Simulation summary

Task: estimate the PBEsol on HSE06 geometries result for Cl on C's site next to P on Si's site in 4H-SiC (P63mc) (4H polytype, charge +1, spin 1/2, on the hexagonal site of C and the hexagonal site of Si, about Cs symmetry, nucleus: Si with 3 C at 1.83 Å and 1 Cl at 2.46 Å, with the most spin) (remark: the isotropic part lacks core polarization).
Answer: isotropic ²⁹Si hyperfine coupling a -73.5 MHz and axial ²⁹Si hyperfine coupling b (A∥ = a + 2b) -35.0 MHz